First-principles data

[DFT (r2SCAN)] Ga vacancy near the SiO2 interface on both polar faces of Al0.25Ga0.75N, Al0.25Ga0.75N (000-1) N-face against SiO2, interface 2, 3.9 Å into Al0.25Ga0.75N, site bonded to 4 N (remark: one site in one model; shallow levels aren't counted; the defect moves or rebonds away from this site): equilibrium trap charge state with the Fermi level at Ev of Al0.25Ga0.75N = 3 e, thermodynamically stable charge state at EF = E_CBM in Al0.25Ga0.75N = -3 e
[hybrid DFT (HSE06)] an N dangling bond (backed by two Al and one Ga) with added F near the interface of Si3N4 on the polar faces of Al0.25Ga0.75N, 1.0 Å into the Al0.25Ga0.75N from interface 2, the N face, (000-1), of Al0.25Ga0.75N against Si3N4 (remark: one site in one model; shallow levels aren't counted; a lower structure may be missing; the passivant doesn't stay bonded at the defect; the defect moves or rebonds away from this site; a nearby site is lower; a lower state of another sort isn't counted; its depth differs with its charge): equilibrium trap charge state with the Fermi level at Ev of Al0.25Ga0.75N = 0.00 e, thermodynamically stable charge state at EF = E_CBM in Al0.25Ga0.75N = -2 e
[TASK] aluminum vacancy near the interface of (0001)-oriented Al0.25Ga0.75N with Al2O3, 0.8 Å into Al0.25Ga0.75N from interface 1, Ga-polarity (0001) face of Al0.25Ga0.75N touching Al2O3, 3 bonds to N and 1 to O (remark: one site in one model; shallow levels aren't counted; the defect moves or rebonds away from this site; includes a wider rearrangement of the stack): equilibrium trap charge state with the Fermi level at Ev of Al0.25Ga0.75N = 3 e, thermodynamically stable charge state at EF = E_CBM in Al0.25Ga0.75N = -3 e